monoclinic Al9Si2O19B [Cm, #8] was studied in DD-RSH-CAM, where its calculated difference between the lowest direct and fundamental band gaps (E_dir − E_g) in DD-RSH-CAM equals 0.11 eV.